Task: estimate the r2SCAN on r2SCAN+rVV10 geometries result for an O atom (in C9H24HfN3O3; bonded to 2 O, and to Hf of the surface) of the adsorbed product of the step O-Hf(NEtMe)3* + O3 → O-Hf(NEtMe)2(NMeCHMe-OOOH)* (earlier: Hf(NEtMe)4 binds at O-H and loses NEtMe as HNEtMe) on hydroxylated m-HfO2(-111) slab with 2.3 singly coordinated and 2.3 bridge-bonded OH groups per nm² of surface (at a coverage of 0.76/nm²) (remark: the product may have lower forms).
Answer: ground-state QTAIM charge of O -0.16 e